DFT results

formula  symmetry  case  functional  result
Na$_{3}$Cl$_{2}$I  P$\bar{3}$m1  -  LDA  softest optical mode frequency at q = 0 (negative if unstable) 66.95 cm^-1
potassium diiodoargentate(I)  P$\bar{3}$m1  -  PET-MAD-S 1.6 (machine-learned potential)  softest optical mode frequency at q = 0 (negative if unstable) 50.38 cm^-1
CoAg  Cmmm  -  EAM (force field)  softest optical mode frequency at q = 0 (negative if unstable) 68.21 cm^-1
TaW$_{3}$  Ama2  -  PET-MAD-S 1.6 (machine-learned potential)  softest optical mode frequency at q = 0 (negative if unstable) 104.2 cm^-1
Li3FeN2  Ibam  -  PET-OMat-S (machine-learned potential)  softest optical mode frequency at q = 0 (negative if unstable) 145.2 cm^-1
IrSn$_{2}$  Fm$\bar{3}$m  at 1 GPa  PET-OMat-S (machine-learned potential)  softest optical mode frequency at q = 0 (negative if unstable) 138.2 cm^-1
MgCdPI  P3m1  -  PBE+D3(BJ)  softest optical mode frequency at q = 0 (negative if unstable) 32.95 cm^-1
MgCd$_{2}$Te$_{3}$  Imm2  -  GGA-PBEsol  softest optical mode frequency at q = 0 (negative if unstable) 33.10 cm^-1
zirconium orthogermanate  I$\bar{4}$m2  -  GGA-PBE  softest optical mode frequency at q = 0 (negative if unstable) 139.9 cm^-1
zinc blende cobalt mononitride  -  -1.2% uniaxial strain along [111]  GGA-PBE  softest optical mode frequency at q = 0 (negative if unstable) 608.7 cm^-1
titanium mononitride  -  +3% biaxial strain in the (110) plane  GFN1-xTB (tight binding)  softest optical mode frequency at q = 0 (negative if unstable) 215.2 cm^-1
Ca$_{2}$BiCl  P3m1  on the lattice of Ca2SbCl  GGA-PBEsol  softest optical mode frequency at q = 0 (negative if unstable) 76.47 cm^-1
Al$_{2}$SeS  -  atomically thin sheet  GGA-PBE  softest optical mode frequency at q = 0 (negative if unstable) 72.03 cm^-1
PtPdGeSi  Pm  -  PET-OMat-S (machine-learned potential)  softest optical mode frequency at q = 0 (negative if unstable) 47.26 cm^-1
PbSnSSe  P4/mmm  +2% uniaxial strain along [110]  GGA-PBE  softest optical mode frequency at q = 0 (negative if unstable) -107.0 cm^-1
GeSiO$_{4}$  P$\bar{4}$2$_{1}$m  +1.5% uniaxial strain along [001], other dimensions held  GGA-PBEsol  softest optical mode frequency at q = 0 (negative if unstable) 193.5 cm^-1; ⟨ε$_{∞}$⟩ 3.966; zero-frequency electronic refractive index (directional average) 1.992; Δn (n$_{e}$ − n$_{o}$) 0.077
Pb2SeTe  P3m1  -  MACE-MPA-0 (machine-learned potential)  softest optical mode frequency at q = 0 (negative if unstable) 27.46 cm^-1
BaPbSn$_{2}$O$_{6}$  Amm2  +0.5% biaxial strain in the (001) plane  GGA-PBEsol  softest optical mode frequency at q = 0 (negative if unstable) -38.39 cm^-1
SbI3  -  sheet, +0.8% biaxial strain in its plane  LDA  softest optical mode frequency at q = 0 (negative if unstable) 29.65 cm^-1
Hf2AgCd  P4mm  -  PET-OMAD-S (machine-learned potential)  softest optical mode frequency at q = 0 (negative if unstable) 82.55 cm^-1
B3PAs2  Imm2  +1.6% biaxial strain in the (100) plane  GGA-PBEsol  softest optical mode frequency at q = 0 (negative if unstable) 179.6 cm^-1
anatase titania  I4$_{1}$/amd  -3% biaxial strain in the (110) plane, other dimensions held  GFN1-xTB (tight binding)  softest optical mode frequency at q = 0 (negative if unstable) -59.97 cm^-1
NbRu  P4/mmm  +1% uniaxial strain along [110], other dimensions held  GGA-PBEsol  softest optical mode frequency at q = 0 (negative if unstable) 133.5 cm^-1
CoNi$_{4}$Si$_{10}$  R$\bar{3}$m  -  PET-OMat-S (machine-learned potential)  softest optical mode frequency at q = 0 (negative if unstable) 56.48 cm^-1